DFT results

crystal; symmetry; case; functional; antisite pair formation energy (nearby sites) [eV]
B20 MnSi; P213, cubic; manganese–silicon anti-site defect pair, charge: 0; r²SCAN; 2.85